hydroxylated monoclinic HfO2(001), with 7.6 bridging OH per nm², C atom (in C8H25HfN4; bonded to 3 H and N; C-N 1.47 Å; one of 2 alike) of reacted Hf(NMe2)4 (turned into C8H25HfN4 (with H from the slab, on Hf and O)), coverage 0.95 per nm² | r2SCAN ΔSCF on r2SCAN+rVV10 geometries (remark: not checked against measurements; other products may be lower) | C 1s binding energy shift relative to C bonded to 3 H and one N in gas-phase TDMAH -0.98 eV | initial-state C 1s CLS vs C bonded to 3 H and N in Hf(NMe2)4(g) 0.28 eV | final-state contribution to the C 1s binding energy shift relative to C bonded to 3 H and N in gas-phase Hf(NMe2)4 -1.26 eV
amorphous Al2O3 with a surface OH density of 7.2 nm⁻², O atom (bonded to C and Hf, and to Al of the surface; O-C 1.42 Å, O-Hf 2.23 Å, O-surface Al 1.78 Å) of intact adsorbed Hf(OMe)4, θ = 0.90 nm⁻² | r2SCAN on r2SCAN+rVV10 geometries (remark: one small patch, and a learned potential made the glass; the surface is metastable, as it has a lower form; partly dissociated, with a bond stretched by over 18%; a bond of the surface opens) | Bader effective charge of oxygen in the ground state -1.36 e | Bader atomic charge q(O) in the core-hole final state, hole charge counted -0.78 e | number of electrons gained by the adsorbate on core-hole formation from Bader analysis, which overestimates the charge transfer 0.14